r2SCAN meta-GGA gives SrMg$_{2}$Ni$_{9}$ in R-3m (remark: metallic, and in good metals electrons carry most of the heat) a Pugh's ductility index (B/G) of 2.07, a speed of longitudinal sound waves of 5.59 km/s, a transverse sound velocity of 3.03 km/s, a Debye velocity of 3.38 km/s, a Debye temperature (Θ$_{D}$) of 424 K and a minimum lattice contribution to the thermal conductivity of 1.1 W/(m·K).